Simulation summary

| Crystal | Symmetry | Theory | Remark | Energy of mixing from VW and VFe in the Pm-3m structure [meV/atom] |
|---|---|---|---|---|
| FeV2W | P4/mmm | SCAN | doubtful: it includes the strain energy of another functional's geometry | 83.52 |